Formula; Space group; System; Theory; Remark; Result
wurtzite GaN; P6₃mc; S-B pair (S_N–B_Ga), charge +1, Cs symmetry, local vibrational mode: the 8th highest of 8, mostly of atoms other than the defect's B, in a phonon gap; r²SCAN; -; "fractional contribution to the kinetic energy of the mode from one sulfur atom located 2.09 Å from the defect boron 0.72; modal KE fraction (nearby Ga, higher value of 2) 0.10; fraction of the mode's kinetic energy on a nearby Ga atom (smaller contribution of 2 such atoms) 0.08"
GaAs; F-43m; Au on Ga's site at the As core of the 90° Shockley partial, Burgers vector 1/6⟨112⟩, line along ⟨110⟩, glide plane (111), core structure: glide set, with the double-period reconstruction, one defect per 16.0 Å of line; r²SCAN; not checked against measurements; "(+1/0) transition level above the bulk valence band maximum for the defect in bulk material 0.02 eV; (0/-1) transition level above the bulk valence band maximum for the defect in bulk material 0.27 eV; (-1/-2) transition level above the bulk valence band maximum for the defect in bulk material 0.57 eV"
aqueous-phase scission of the indium–nitrogen bond in InCl₂(H₂O)-NHIn(OH)₂(H₂O) (a molecular model for InN) by H₃PO₄; -; 3 added explicit waters, c(etchant) = 1 mol/L, via initial addition of the new group to the metal; ωB97M-V/SMD//B3LYP-D4; "this method missed its lab check; the change with temperature is unreliable; the metal has fewer neighbors than in many solids, so may react far more easily than its film; the metal may hold too few waters; ωB97M-V's barriers on metals are below measured ones; forms with a further bridge, which can be much lower, were left out"; "overall free-energy barrier ΔG‡ (80 °C, largest climb from the reactants or any earlier minimum) 71.9 kJ/mol; base-10 logarithm of the per-bond Eyring rate in s⁻¹ at 80 °C and an etchant concentration of 1 mol L⁻¹ 2.2; overall free-energy barrier ΔG‡ (160 °C, largest climb from the reactants or any earlier minimum) 72.2 kJ/mol; base-10 logarithm of the per-bond Eyring rate in s⁻¹ at 160 °C and an etchant concentration of 1 mol L⁻¹ 4.3"
wurtzite AlN; P6₃mc; H-Be pair (Hᵢ–Be_Al), charge state 0, C_3v symmetry; PBEsol at r2SCAN's lattice; -; "d(H–N) at the defect 1.028 Å; H···A distance (A = nearest acceptor faced by the defect H, here N) 2.424 Å; average Be–N bond length over 3 bonds to the defect Be 1.715 Å"